First-principles data

According to evGW0@r2SCAN, Rb2ZrBr6 [I4/m, No. 87] has a theoretical bandgap energy of 5.47 eV.

At the HSE06 level, Na4H2O2BrCl [Pm, No. 6] shows a theoretical bandgap energy of 5.04 eV.

At the PBEsol level, CdMg2S2Se [Cmc2_1, No. 36] shows an atomic volume of 24.3 Å^3/atom.

According to r²SCAN, LaMgPd2Zn [I-4m2, No. 119] has a D(E) averaged from about 0.2 eV below to about 0.2 eV above EF of 0.467 states/eV per atom, a Drude ħω_p (rms average over x, y and z) of 4.864 eV, a basal-plane Drude plasma energy ħω_p of 4.989 eV, a c-axis Drude plasma frequency of 4.606 eV, a direction-averaged ρλ of 14.02 10⁻¹⁶ Ω m² and a basal-plane resistivity scaling figure of merit (ρ0λ) of 13.43 10⁻¹⁶ Ω m².

According to MS0, In2PBi [I-42d, No. 122] has a ΔHf of -0.09 eV per atom.

When Zr3N4 (I-43d) is measured, the band gap is 1.6 eV (cubic Th3P4 type, direct; spectroscopy combined with theory, soft X-ray spectroscopy). According to rev-vdW-DF2, Th3P4-type Zr3N4 has a theoretical bandgap energy of 0.67 eV.

At the HSE06 level, GeTe3 [P4/mmm] shows a bulk modulus of 55 GPa.

At the HSE06 level, BaSrZnGe [Amm2, No. 38] (fixed BaSrSnGe cell) shows a theoretical bandgap energy of 0.00 eV.

According to r2SCAN+D3(BJ), La2InSi [P4/mmm] (on the lattice of La2InGa) has a theoretical bandgap energy of 0.00 eV.

At the PBEsol+DMFT level, TiAs2 [P6422] shows a largest persistent d-electron local moment in the paramagnet of 0.071 μ_B, a maximum equal-time d-shell moment of 1.629 μ_B and a quasiparticle mass renormalisation of 1.113.

At the HSE06 level, RbCdYBr5Cl [P1] shows a theoretical bandgap energy of 4.60 eV.

At the PET-OMat-S (machine-learned potential) level, B3N2P [I-4m2] (at 5 GPa) shows a direction-averaged lattice contribution to the thermal conductivity at 300 K of 184.7 W m⁻¹ K⁻¹, a lattice thermal conductivity perpendicular to the c axis at 300 K of 214.9 W m⁻¹ K⁻¹ and a κl,avg (300 K, no isotope scattering) of 203.9 W m⁻¹ K⁻¹.

According to r²SCAN, CaCdOS [P63mc] (on the lattice of CaCdOSe) (remark: without LO-TO splitting) has a top zone-centre optical mode of 518 cm-1.

According to PBEsol, SrPd4O8 [R-3m, No. 166] (remark: without LO-TO splitting) has a top zone-centre optical mode of 544 cm-1.

At the r²SCAN level, ordered Sc0.75Ga0.25N [Cmmm, No. 65] ((010) in-plane biaxial strain of -1.5%) shows a unit-cell edge length a of 6.140 Å, a b of 9.123 Å, a c of 3.095 Å, a crystal density of 4.992 g/cc, a mean distance to the closest neighbouring atom of 2.166 Å and a smallest first-neighbour distance of gallium of 2.127 Å.

At the SevenNet-l3i5 (machine-learned potential) level, Hf2Mn3Fe [R-3m, No. 166] (remark: without LO-TO splitting) shows a top zone-centre optical mode of 268 cm-1.

At the MACE-MPA-0 (machine-learned potential) level, Be2CdZnO4 [P3m1, No. 156] shows an atomic volume of 10.5 Å^3/atom.

According to HSE06, Pb2ZnSn3S6 [C2/m, No. 12] has a theoretical bandgap energy of 0.83 eV.

According to SevenNet-l3i5 (machine-learned potential), FeMnO3 [R-3, No. 148] (remark: without LO-TO splitting) has a top zone-centre optical mode of 475 cm-1.

At the PBEsol level, TiNb2Mn3 [P4/mmm, No. 123] (under uniaxial strain of +1% in the [100] direction) shows a magnetization M of 0.05 μB per atom.

At the r2SCAN+D3(BJ) level, As4S3O [P1, No. 1] (+3% biaxial strain parallel to (001), zero out-of-plane strain) shows a theoretical lowest direct band-gap energy E_dir of 0.550 eV.

According to HSE06+D3(BJ), H2ScBr5 [P1, No. 1] has a me* of 1.52 mₑ.

At the PBEsol level, Zr2GaSi2 [C2/c] shows a D(E) averaged from about 0.2 eV below to about 0.2 eV above EF of 0.474 states/eV per atom, a shear modulus (VRH average) of 59.34 GPa, a Hill-averaged Young's modulus of 155.8 GPa, a Poisson's ratio (Hill) of 0.313, a longitudinal wave velocity of the polycrystalline aggregate of 5.948 km/s and a transverse elastic wave velocity in the polycrystal of 3.106 km/s.

According to PBEsol, Ba3SrGa4Si4 [P-6m2] has a bulk modulus of 55 GPa.